crystal	symmetry	functional	result
monoclinic C$_{14}$H$_{16}$N$_{14}$Zn	#12	r²SCAN+rVV10	electron mass (at 2° from c) 1.5 m_e; electron mass (along b) 1.9 m_e; electron mass (at 2° from the normal to the bc plane) 4.8 m_e
triclinic C$_{6}$H$_{12}$N$_{2}$O$_{7}$Te	#2	r²SCAN+rVV10 shifted to the HSE06 gap	onset of direct absorption at 1 per μm 4.49 eV; computed onset above band gap 0.25 eV; onset of direct absorption at 10 per μm 4.93 eV; direct absorption at 589 nm 0.00 per μm; efficiency of an ideal solar cell 0.5 μm thick by direct absorption 0.0 %